crystal & system & functional & remark & result \\
\hline
free-standing 1H-WSe2 monolayer with one top-face Se monovacancy and a single C atom on the sheet & at the transition state for passing through & r²SCAN+rVV10 & bonds of the sheet break open; within the noise & 3rd highest normal-mode wavenumber of the guest with the substrate frozen, imaginary modes negative -97 cm⁻¹ \\
one S atom on free-standing h-BN monolayer with a four-atom pore (one N plus its three neighbours removed) lined by 6 substitutional O & where it lands & r²SCAN+rVV10 & within the noise & harmonic wavenumber ν̃ of the highest-frequency guest mode (rigid membrane) 66 cm⁻¹; ω_harm of the guest (2nd highest mode, fixed sheet) 52 cm⁻¹; 3rd highest harmonic wavenumber of the guest with the sheet frozen 31 cm⁻¹ \\
one HCl molecule on free-standing monolayer h-BN with a triangular 16-atom hole (ten B and six N) whose 12 rim atoms are replaced by O & the relaxed defect's two sides differ, and one is called the upper, at the transition state for passing through & r²SCAN+rVV10 & within the noise & harmonic vibrational wavenumber ν̃ of the guest, 4th highest mode, host atoms frozen 42 cm⁻¹; harmonic vibrational wavenumber ν̃ of the guest, 5th highest mode, host atoms frozen 39 cm⁻¹; wavenumber of the imaginary mode along the path with the sheet atoms held in place 69 cm⁻¹ \\
one He atom on free-standing monolayer 1H-MoS2 with a hole of one ring (three Mo and three S columns) & at the transition state for passing through & r²SCAN+rVV10 & - & harmonic wavenumber ν̃ of the highest-frequency guest mode (rigid membrane) 166 cm⁻¹; ω_harm of the guest (2nd highest mode, fixed sheet) 130 cm⁻¹; real wavenumber along the path with the sheet held still 115 cm-1 \\
one Ar atom on free-standing graphene with a divacancy rebuilt as three pentagons and three heptagons & at the transition state for passing through & r²SCAN+rVV10 & bonds of the sheet break open; the path crosses beside the opening & harmonic wavenumber ν̃ of the highest-frequency guest mode (rigid membrane) 648 cm⁻¹; ω_harm of the guest (2nd highest mode, fixed sheet) 461 cm⁻¹; wavenumber of the imaginary mode along the path with the sheet atoms held in place 190 cm⁻¹ \\
one C atom on free-standing graphene with a divacancy whose 4 rim atoms are replaced by N and O in turn & at the transition state for passing through & r²SCAN+rVV10 & changing places with one of the sheet's atoms may be far easier & harmonic wavenumber ν̃ of the highest-frequency guest mode (rigid membrane) 1067 cm⁻¹; ω_harm of the guest (2nd highest mode, fixed sheet) 657 cm⁻¹; 3rd highest normal-mode wavenumber of the guest with the substrate frozen, imaginary modes negative -195 cm⁻¹ \\
isolated Si atom on free-standing pristine single-layer 1H-WSe2 & at the transition state for passing through & r²SCAN+rVV10 & bonds of the sheet break open; new bonds form within the sheet & harmonic wavenumber ν̃ of the highest-frequency guest mode (rigid membrane) 546 cm⁻¹; ω_harm of the guest (2nd highest mode, fixed sheet) 308 cm⁻¹; 3rd highest harmonic wavenumber of the guest with the sheet frozen 254 cm⁻¹ \\